{"compound": "the reaction SiH3Cl* → SiH2Cl* + H* on Si-terminated tetragonal MoSi2(112) precovered with 5.6 I per nm²", "system": "1.24 nm² cell", "method": "harmonic transition-state theory on rev-vdW-DF2", "remark": "this method missed its lab check on clean surfaces' barriers; the surface itself rearranges; the layer rearranges into a higher form than its reference, and a lower one may exist; an adsorbed state may be short-lived; the search may have missed a lower arrangement of the layer", "log₁₀(k_−1/s⁻¹), reverse step, per site with θ = 1 for each reacting adsorbate, T = 300 °C": 3.4}
{"compound": "CO2* decomposition into CO* and O* on rhodium (211) precovered with 9.4 CO nm⁻²", "system": "A = 1.07 nm²", "method": "harmonic transition-state theory on RPBE//rev-vdW-DF2", "log₁₀(k_−1/s⁻¹), reverse step, per site with θ = 1 for each reacting adsorbate, T = 300 °C": 5.0, "log10 of the reactive sticking probability at 300 °C, assuming no blocking by the layer": -25.2}
{"compound": "reaction Si2H6* → 2 SiH3* on Ni/Si-terminated NiSi(111) precovered with 0.6 iPr-dad per nm²", "system": "1.54 nm² cell, iPr-dad: 1,4-diisopropyl-1,4-diazabutadiene", "method": "harmonic transition-state theory on optB88-vdW//rev-vdW-DF2", "remark": "the same calculation in rev-vdW-DF2 missed its lab check on clean surfaces' barriers", "log₁₀(k_−1/s⁻¹), reverse step, per site with θ = 1 for each reacting adsorbate, T = 300 °C": -7.0, "log10 of the reactive sticking probability at 300 °C, assuming no blocking by the layer": -5.2}
{"compound": "Ir(cycloocta-1,5-diene)(C5H5)_ads → Ir(cyclo[CCH2CH2CHCHCH2CH2CH])(C5H5)_ads + H_ads on the (211) facet of iridium", "system": "cod: 1,5-cyclooctadiene", "method": "harmonic transition-state theory on r2SCAN+rVV10//rev-vdW-DF2", "remark": "the same calculation in rev-vdW-DF2 missed its lab check on barriers; the barrier may be far too high, as the path may not begin at the reactant's lowest pose", "log₁₀(k_−1/s⁻¹), reverse step, per site with θ = 1 for each reacting adsorbate, T = 300 °C": -10.8}
{"compound": "surface reaction cyclo[C(CCH3)CHCHCHCH](ads) → cyclo[C(CCH2)CHCHCHCH](ads) + H(ads) on CoSi2(110) with mixed Co/Si termination", "method": "harmonic transition-state theory on rev-vdW-DF2", "remark": "this method missed its lab check on barriers", "log₁₀(k_−1/s⁻¹), reverse step, per site with θ = 1 for each reacting adsorbate, T = 300 °C": 10.7}
{"compound": "reaction Hf(CH3O)(MeCp)2(CH3)* → Hf(cyclo[C(CH2)CHCHCHCH])(CH3O)(MeCp)(CH3)* + H* on Hf/N-terminated HfN(100)", "method": "harmonic transition-state theory on RPBE//rev-vdW-DF2", "remark": "an adsorbate's ring lies on the surface, and has nearly left its metal", "log₁₀(k_−1/s⁻¹), reverse step, per site with θ = 1 for each reacting adsorbate, T = 300 °C": -4.8}
{"compound": "*Si2H6 → *SiH3SiH2 + *H on Mo(321) predosed with silicon to 5.4 atoms nm⁻²", "system": "A = 1.11 nm²", "method": "harmonic transition-state theory on RPBE//rev-vdW-DF2", "remark": "a bond is so stretched that an adsorbate may be little more than its pieces", "log₁₀(k_−1/s⁻¹), reverse step, per site with θ = 1 for each reacting adsorbate, T = 300 °C": 5.3}
{"compound": "reaction Mo(PF3)* → Mo* + PF3* on Si-terminated Mo5Si3(110)", "method": "harmonic transition-state theory on optB88-vdW//rev-vdW-DF2", "remark": "the same calculation in rev-vdW-DF2 missed its lab check on barriers", "log₁₀(k_−1/s⁻¹), reverse step, per site with θ = 1 for each reacting adsorbate, T = 300 °C": 5.6}